Computed values

Crystal & Symmetry & Case & Theory & Remark & Result & experimental value \\
\hline
hexagonal FeAs (iron arsenide) & No. 194 & started as P63/mmc & AM05 & - & density of states within about 0.2 eV of the Fermi level 0.951 states/eV per atom; mean Fermi velocity 3.185 10⁵ m/s; spin polarisation near the Fermi level -36.84 %; largest spin moment on one atom 0.947 μB & FeAs (MnP type): ordered moment = 0.5 μB (for Fe, helical magnetic structure) \\
tetragonal SrCaNb$_2$O$_6$ & No. 123 & - & DFT-PBEsol & doubtful & density of states within about 0.2 eV of the Fermi level 0.242 states/eV per atom & - \\
orthorhombic AgCuAl$_2$ & No. 47 & - & DFT-PBEsol & - & density of states within about 0.2 eV of the Fermi level 0.251 states/eV per atom; mean Fermi velocity 11.03 10⁵ m/s & - \\
SnSeTe & - & nanosheet & PW91 & - & density of states within about 0.2 eV of the Fermi level 0.396 states/eV per atom & - \\
cubic SrSnNbTiO$_6$ & No. 216 & at 5 GPa & DFT-PBE & - & density of states within about 0.2 eV of the Fermi level 0.257 states/eV per atom & - \\
cubic Ag$_2$AuSn & No. 216 & - & rSCAN & - & density of states within about 0.2 eV of the Fermi level 0.225 states/eV per atom; mean Fermi velocity 11.03 10⁵ m/s & - \\
hexagonal MnMoCS & No. 187 & - & DFT-PBE & - & density of states within about 0.2 eV of the Fermi level 0.828 states/eV per atom; spin polarisation near the Fermi level 9.76 %; largest spin moment on one atom 2.382 μB & - \\
TiSe$_2$ (titanium diselenide) & - & nanosheet & DFT (LDA) & - & density of states within about 0.2 eV of the Fermi level 0.321 states/eV per atom & - \\
trigonal Si$_5$C$_4$Ge & No. 156 & at 12 GPa & DFT (LDA) & doubtful: the cell's symmetry or starting geometry may have kept it from a lower structure & density of states within about 0.2 eV of the Fermi level 0.171 states/eV per atom & - \\
rhombohedral RuCoNi$_2$Al$_4$ & No. 166 & +1.6% biaxial strain in the (0001) plane & DFT (LDA) & - & density of states within about 0.2 eV of the Fermi level 0.688 states/eV per atom; largest spin moment on one atom 0.000 μB & - \\
TaS2 & - & sheet, +1.5% biaxial strain in its plane & MS2 & - & density of states within about 0.2 eV of the Fermi level 0.774 states/eV per atom; energy relative to the unstrained cell 7.165 meV/atom; mean in-plane stress, positive in tension 2.369 N/m & - \\
layered perovskite Sr$_2$MoO$_4$ & No. 139 & +4.5% shear strain between [001] and [100] & SCAN & - & density of states within about 0.2 eV of the Fermi level 0.330 states/eV per atom & - \\